Within r2SCAN+rVV10, TaB₂(0001) deposited on MgAl₂Se₄(0001) (remark: this method failed a lab check: work of separation) is found to have a work of separation of 0.846 J/m².
single-layer PdSe₂ on a Ti₂CCl₂ electrode was studied in r2SCAN+rVV10 with HSE06 band edges (remark: this method failed a lab check: a barrier's change between two contacts, against spectra), where its electron barrier equals 0.988 eV and its hole barrier equals 1.26 eV.
Within r2SCAN+rVV10 with HSE06 band edges, Ir(111)/GaPO₄(011̄2) (berlinite type) is found to have an electron barrier of 2.70 eV.
monoclinic MoO₂(100) deposited on TaVO₅(100), coincidence cell 2 was studied in r2SCAN+rVV10 (remark: this method failed a lab check: work of separation), where its work of separation equals 0.633 J/m².
Within r2SCAN+rVV10, F-43m NbRuSb(100) on Fm-3m CaSe(100), fit 2 is found to have a work of separation of 1.53 J/m², a shortest distance across of 2.68 Å and an interface dipole of 1.23 eV.
Within r2SCAN+rVV10 with HSE06 band edges, the Ta₅N₆(101̄0)/CaWO₄(001) contact (remark: this method failed a lab check: a barrier's change between two metals on one substrate) is found to have an electron barrier of 0.877 eV and a hole barrier of 4.70 eV.
Within r2SCAN+rVV10, Tl₂O(0001) deposited on RbErS₂(0001) is found to have a work of separation of 0.233 J/m², a shortest distance across of 3.62 Å and an interface dipole of 2.21 eV.
two-layer TaCoTe₂ was studied in r2SCAN+rVV10 (remark: this method failed a lab check: work of separation), where its work of separation equals 0.384 J/m².
Within r2SCAN+rVV10, I-42m Cu2CdSnTe4(103) on C2/m Ga2O3(100) is found to have a work of separation of 0.314 J/m², a shortest distance across of 1.98 Å and an interface dipole of -0.172 eV.
Within r2SCAN+rVV10 with HSE06 band edges, AgScO₂(011̄2)/TaON(111̄) is found to have a valence offset (film less substrate) of -0.157 eV and a conduction offset (film less substrate) of 0.288 eV.
Pt₃Ge(211) deposited on ErMg(110) was studied in r2SCAN+rVV10, where its work of separation equals 4.03 J/m², its shortest distance across equals 2.54 Å and its contact potential equals 1.44 eV.
Within r2SCAN+rVV10 with HSE06 band edges, Pb(111)/MgF₂(101) (rutile type) is found to have an electron barrier of 2.56 eV.
KNbO3/PbSnO3 on SrZrO3(001) was studied in a dielectric-dependent hybrid + spin-orbit coupling (remark: this method failed a lab check: barrier for electrons), where its electron barrier from the first layer into the second equals 0.492 eV.
Within r2SCAN+rVV10, Pnma PtSi(100) on I-4 Cu2ZnSnSe4(100) is found to have a shortest distance across of 2.26 Å and an interface dipole of 0.248 eV.
Within r2SCAN+rVV10 with HSE06 band edges, the Fe₂B(101)/cubic GeTe(110) contact (remark: this method failed a lab check: a barrier's change between two metals on one substrate) is found to have an electron barrier of 0.455 eV and a hole barrier of -0.173 eV.
Nb deposited on BP(110) was studied in r2SCAN with HSE06 band edges (remark: this method failed a lab check: a barrier's change between two contacts on one III–V crystal; this method failed a lab check: a barrier's change between two nitrides or other such compounds on Si or Ge), where its electron barrier equals 1.00 eV and its hole barrier equals 0.945 eV.
NaO(0001)/MgCl₂(0001) was studied in r2SCAN+rVV10 with HSE06 band edges, where its valence offset (film less substrate) equals 5.35 eV and its conduction offset (film less substrate) equals 2.32 eV.
Fm-3m Pb(111) on Fm-3m GeTe(100) was studied in r2SCAN+rVV10, where its shortest distance across equals 3.14 Å and its interface dipole equals -0.452 eV.
Fm-3m CaS(100) on Fd-3m Si(100), fit 3 was studied in r2SCAN+rVV10 with HSE06 band edges, where its valence offset (film less substrate) equals -2.08 eV and its conduction offset (film less substrate) equals 0.199 eV.
the HoMg(100)/ZnSnO₃(112̄0) contact was studied in r2SCAN+rVV10 with HSE06 band edges (remark: this method failed a lab check: a barrier's change between two metals on one substrate; 4f levels left out), where its electron barrier equals -0.416 eV and its hole barrier equals 3.56 eV.
Within r2SCAN+rVV10, Pm-3m SrTiO3(100) on I41/a BaMoO4(001) is found to have a work of separation of 1.19 J/m², a shortest distance across of 2.18 Å and an interface dipole of 0.731 eV.
HfTi₂N₂ [Immm] was studied in DFT-r2SCAN, where its energy given off on taking up solid Cu equals 0.09 eV per Cu atom and its mass that the first step takes up as Cu equals 49.1 %.
Within r2SCAN+rVV10 with HSE06 band edges, Cu(111)/SrF₂(111) (fluorite type) is found to have an electron barrier of 3.78 eV.
Within r2SCAN+rVV10, PdGa(100) deposited on TiC(100) is found to have a work of separation of 1.98 J/m², a shortest distance across of 2.06 Å and a contact potential of -0.0454 eV.